Calculated properties

According to PBE, GaAlO3 (R-3c) has a mass density of 5.046 g/cm3, a nearest-neighbor distance averaged over all atoms of 1.861 angstrom, a lattice parameter a of 4.996 angstrom, a cell parameter along the c axis of 13.22 angstrom and an average distance from the Ga site to its 12 nearest neighbors of 2.589 angstrom.
According to PBE, Mo2RhCoAl4 (R-3m) (at 12 gigapascals) has a lattice parameter a of 4.219 angstrom, a cell parameter along the c axis of 20.63 angstrom, a mass density of 7.233 g/cm3, a nearest-neighbor distance averaged over all atoms of 2.553 angstrom and an average distance from the Co site to its 14 nearest neighbors of 2.740 angstrom.
At the MACE-MPA-0 (machine-learned potential) level, Ga3AlP3Sb (P3m1) (remark: without LO-TO splitting) shows a highest optical phonon frequency at Γ of 429 1/cm.
According to PET-OMat-S (machine-learned potential), Hf2Nb3N5 (P-6m2) has a bulk modulus K of 283 GPa.
According to LDA, fluorite-type germania has a DOS at E_F of 0.021 states/eV per atom and an energy relative to the P3221 phase of 428.9 meV per atom.
At the CHGNet 0.3.0 (machine-learned potential) level, Co5Ni (P2/m) (under biaxial strain of -1.5% in the (001) plane) shows a strain energy of 4.389 meV per atom and an average in-plane stress (tensile positive) of -4.536 GPa.
At the MACE-MPA-0 (machine-learned potential) level, NaBiHf2O6 (R3) shows a Voigt–Reuss–Hill shear modulus of 68.63 GPa, a Young's modulus (Voigt–Reuss–Hill average) of 172.9 GPa, an elastic modulus C11 of 231.6 GPa, an elastic modulus C12 of 93.27 GPa, an elastic modulus C13 of 68.01 GPa and an elastic modulus C33 of 175.4 GPa.
At the PBEsol level, GeGa2Te4 (I-4m2) shows a mass density of 6.464 g/cm3, a nearest-neighbor distance averaged over all atoms of 2.782 angstrom, a lattice parameter a of 5.748 angstrom, a cell parameter along the c axis of 11.23 angstrom and an average distance from the Ga site to its 6 nearest neighbors of 2.840 angstrom.